Q: What does PBE+D3(BJ) give for hexagonal MoWS4 (P-6m2, hexagonal)?
A: The lowest zone-centre optic mode frequency (negative when imaginary) is 32.72 cm-1 and the average high-frequency dielectric constant is 12.19.

Q: What does PBE+D3(BJ) give for rhombohedral PbGeAs2 (R3m, rhombohedral)?
A: The formation energy from the elements is 0.16 eV atom⁻¹.

Q: What does PBE+D3(BJ) give for rhombohedral MgBr2 (magnesium dibromide) (R-3m, rhombohedral) (in the MgCl2 lattice)?
A: The stiffness matrix element C33 is 87.51 GPa, the stiffness matrix element C44 is 19.53 GPa and the Poisson's ratio (Hill) is 0.304.

Task: estimate the LDA result for a freestanding sheet of MoSnSe4 (in the SnMoS4 lattice).
Answer: near-Fermi-level density of states (DOS, window half-width ≈ 0.2 eV) 0.367 states/eV per atom

Task: estimate the rigid-ion Morse (force field) result for trigonal Zn3CaO4 (P3m1, trigonal).
Answer: stiffness matrix element C11 147.7 GPa, stiffness matrix element C12 91.54 GPa, stiffness matrix element C13 94.51 GPa, stiffness matrix element C33 201.9 GPa and stiffness matrix element C44 -8.02 GPa

Q: What does r²SCAN give for orthorhombic MgSn2O3 (Cmm2, orthorhombic)?
A: The formation energy from the elements is -1.76 eV atom⁻¹.

Q: What does GGA-PBE give for B4PAsSb2 (Pm)?
A: The formation energy from the elements is 0.15 eV atom⁻¹.

Task: estimate the r²SCAN result for hexagonal niobium diboride (uniaxial [0001] strain of +2%, laterally clamped).
Answer: near-Fermi-level density of states (DOS, window half-width ≈ 0.2 eV) 0.347 states/eV per atom, ⟨vF⟩ 8.369 10⁵ m/s, strain energy 5.088 meV atom⁻¹ and uniaxial stress (tension positive) 8.412 GPa

Task: estimate the PBEsol0 result for cubic CaTiO3 (Pm-3m).
Answer: theoretical E_gap 4.01 eV
Experiment gives CaTiO3 (Pnma) a band gap of 3.4 eV (ceramic, approximate).

Q: What does rev-vdW-DF2 give for orthorhombic ZrH4 (Cmcm, orthorhombic)?
A: The unit cell dimension a is 3.224 Å, the cell length b is 10.56 Å, the cell length c is 5.874 Å, the theoretical density is 3.165 g cm⁻³, the mean nearest-neighbor separation is 1.946 Å and the smallest separation between any zirconium atom and another atom is 1.832 Å.

Task: estimate the GGA-PBE result for tetragonal ZrGeO4 (zirconium orthogermanate) (P-4m2, tetragonal) (in the ZrTiO4 lattice).
Answer: theoretical minimum vertical band gap 0.814 eV

Task: estimate the PET-MAD-S 1.6 (machine-learned potential) result for trigonal AuCuBr2 (P3m1, trigonal) (remark: doubtful: it includes the strain energy of another functional's geometry).
Answer: formation energy from the elements -0.21 eV atom⁻¹

Q: What does PET-OMat-S (machine-learned potential) give for hexagonal Ru6MoW (P-6m2, hexagonal) (ε_biax = -2% in the (0001) plane)?
A: The strain energy is 14.70 meV atom⁻¹ and the average in-plane stress (σxx + σyy)/2 (tensile > 0) is -10.45 GPa.

Task: estimate the r²SCAN result for a freestanding sheet of ZrSSe (biaxial strain ε∥ = +0.5%).
Answer: average electron effective mass 0.45 mₑ

Task: estimate the MS2 result for trigonal Zn5CdS4Se2 (P3m1, trigonal).
Answer: atomic volume 21.5 Å^3/atom

Q: What does AM05 give for MoCu (P4/nmm)?
A: The near-Fermi-level density of states (DOS, window half-width ≈ 0.2 eV) is 0.577 states/eV per atom and the ⟨vF⟩ is 3.981 10⁵ m/s.